DFT results

[mTASK] MnSbO2I (P21/m) (remark: not the ground state; doubtful): average electron effective mass = 0.95 m₀
[DFT-r2SCAN] Na8SF6 (R-3, rhombohedral): average electron effective mass = 0.50 m₀
[r²SCAN+rVV10+SOC] CsSn2F5 (I4/mmm): average electron effective mass = 0.44 m₀
[DFT (LDA)] cesium silver tin chloride (CsAgSnCl6) (P312, trigonal): average electron effective mass = 0.93 m₀
[DFT-r2SCAN] strontium magnesium silicide (Sr7MgSi4) (P-43m, cubic): average electron effective mass = 0.89 m₀
[DFT-HSE06] Au2K2Se3S (Amm2, orthorhombic): average electron effective mass = 0.63 m₀
[DFT-HSE06] lutetium yttrium gallium nitride (Lu2Y2GaN5) (R-3m, rhombohedral): average electron effective mass = 0.30 m₀
[DFT-PBEsol] Ba2KO6At (R-3, rhombohedral): average electron effective mass = 0.73 m₀